DFT results

Compound & Space group & Case & Theory & Result & measured \\
\hline
Al1 Fe1 Mn1 Mo1 & #99 & biaxial ε∥ = +2.4%, (100) plane & MACE-MPA-0 (machine-learned potential) & lowest optical phonon at the zone centre (negative if imaginary) 127.2 cm⁻¹ & - \\
RhCuTe4 & P2/m & +1.6% uniaxial strain along [100], other dimensions held & PBEsol & lowest optical phonon at the zone centre (negative if imaginary) 64.97 cm⁻¹ & - \\
wurtzite MgSe & P63mc & +1.5% biaxial strain in the (11-20) plane & PBEsol & lowest optical phonon at the zone centre (negative if imaginary) 53.55 cm⁻¹; mean electronic relative permittivity 4.759; long-wavelength refractive index (mean over directions) 2.182 & unstrained MgSe (phase not stated): refractive index = 2.42 (at 589 nm); unstrained MgSe (rock-salt, Fm-3m): electronic permittivity = 5.95 \\
C1 S1 Sc2 & #160 & - & SevenNet-0 (machine-learned potential) & lowest optical phonon at the zone centre (negative if imaginary) 179.0 cm⁻¹ & - \\
cubic perovskite CsYbCl₃ & - & - & PBEsol+SOC & lowest optical phonon at the zone centre (negative if imaginary) 39.50 cm⁻¹ & - \\
beta-Al₂TiO₅ & - & biaxial ε∥ = +1.5%, (100) plane & r2SCAN & lowest optical phonon at the zone centre (negative if imaginary) 130.4 cm⁻¹; mean electronic relative permittivity 3.859; long-wavelength refractive index (mean over directions) 1.964 & unstrained Al2TiO5 (Cmcm): refractive index = 2.025 (at 589 nm, least principal value) \\
Ca1 O3 Sr2 & #164 & - & PBEsol & lowest optical phonon at the zone centre (negative if imaginary) 99.19 cm⁻¹; mean electronic relative permittivity 3.895; mean linear thermal expansion coefficient at 300 K 12.86 10⁻⁶/K; thermal expansion coefficient across the c axis at 300 K 13.03 10⁻⁶/K; thermal expansion coefficient along the c axis at 300 K 12.52 10⁻⁶/K; mean Grüneisen parameter at 300 K 1.653 & - \\
Ga5 Ir1 Sc3 & #189 & - & PET-OMat-S (machine-learned potential) & lowest optical phonon at the zone centre (negative if imaginary) 104.2 cm⁻¹ & - \\
NiAs-type IrSn & P63/mmc & - & HSE06 & lowest optical phonon at the zone centre (negative if imaginary) 107.1 cm⁻¹ & - \\
Al5 As3 P2 & #160 & - & PBEsol & lowest optical phonon at the zone centre (negative if imaginary) 53.40 cm⁻¹; mean electronic relative permittivity 8.998; mean lattice thermal conductivity at 300 K 41.98 W/(m K); lattice thermal conductivity across the c axis at 300 K 48.29 W/(m K); lattice thermal conductivity along the c axis at 300 K 29.37 W/(m K); mean lattice thermal conductivity at 300 K with a single isotope of each element 41.98 W/(m K) & - \\
K2InCl5 & C2 & - & PET-MAD-S 1.6 (machine-learned potential) & lowest optical phonon at the zone centre (negative if imaginary) 50.10 cm⁻¹ & - \\
TiPt2Cu & I4/mmm & - & PBEsol & lowest optical phonon at the zone centre (negative if imaginary) 114.0 cm⁻¹ & - \\